First-principles data

MACE-MPA-0 (machine-learned potential) run on Hf6SiAs2 (space group No. 143) (remark: without LO-TO splitting) finished: highest Γ-point phonon frequency = 378 cm⁻¹
DFT-HSE06 run on CrCuAl (space group No. 107) (remark: not the ground state; doubtful) finished: calculated bandgap = 0.00 eV
B3LYP run on Sr4Hf3O10 (space group No. 139), under 10 GPa pressure finished: calculated direct gap Eg,dir = 5.896 eV
TM run on SrCu2PF8 (space group P-1) (remark: doubtful: it includes the strain energy of another functional's geometry) finished: formation energy per atom = -2.09 eV/atom
DFT-r2SCAN run on Mn3N (space group No. 182), +1.6% isotropic strain within the (10-10) plane finished: density of states N(E) averaged over approximately EF ± 0.2 eV = 0.435 states/eV per atom, highest spin magnetic moment among all atomic sites = 3.228 μB, strain energy per atom = 4.717 meV/atom, mean biaxial stress (tension positive) = 4.327 GPa
DFT-HSE06 run on BaSrAgSb (space group No. 216) finished: formation energy per atom = -0.79 eV/atom
DFT-HSE06 run on beta-MgMoO4 (space group No. 12), +4.5% axial strain in the [100] direction finished: unit cell dimension a = 10.76 Å, cell length b = 9.146 Å, cell parameter along the c axis = 6.978 Å, ρ_calc = 3.733 g cm⁻³, mean nearest-neighbour distance = 1.803 Å, minimum distance from Mo to its nearest neighbors = 1.727 Å
DFT-HSE06 run on Mg6Pd2AlGa (space group No. 25), uniaxial [010] strain of +1%, laterally clamped finished: calculated bandgap = 0.00 eV
DFT-PBEsol run on LiTlO (space group No. 59) finished: bulk modulus B0 = 33 GPa
DFT (LDA) run on Fe6NO (space group No. 148) (remark: doubtful: it includes the strain energy of another functional's geometry) finished: formation energy per atom = -0.21 eV/atom
HSE03 run on LaFeGa5 (space group No. 123) (remark: not the ground state; doubtful) finished: density of states N(E) averaged over approximately EF ± 0.2 eV = 0.357 states/eV per atom
DFT-PBEsol run on Zr3TiTa2Ge4 (space group No. 38) finished: density of states N(E) averaged over approximately EF ± 0.2 eV = 0.452 states/eV per atom
DFT-PBEsol run on TiSi4C5 (space group R3m), -1% uniaxial strain along [1-100] finished: V/N = 10.8 Å³ per atom
mBEEF run on TiSe5 (space group Cmcm) finished: reflectivity at 589 nm = 47.73 %, RI at 589 nm = 2.426, imaginary part of the refractive index at 589 nm = 2.613, RI at 193 nm = 1.008, imaginary part of the refractive index at 193 nm = 1.495
SevenNet-0 (machine-learned potential) run on HfIrPd (space group Cmcm) (remark: doubtful: it relaxed to a cell whose proportions differ from the given one's by over 8%) finished: isotropic shear modulus μ (Hill approximation) = 22.03 GPa, VRH Young's modulus = 63.53 GPa, Poisson's ratio (Voigt–Reuss–Hill average) = 0.442, polycrystalline longitudinal sound velocity = 3.678 km/s, transverse sound velocity vt of the polycrystalline aggregate = 1.186 km/s, θD^el = 156.8 K
PBEsol+SOC run on FePdNi4 (space group No. 12) finished: density of states N(E) averaged over approximately EF ± 0.2 eV = 0.927 states/eV per atom, highest spin magnetic moment among all atomic sites = 2.832 μB, maximum absolute site-resolved orbital moment m_orb = 0.049 μB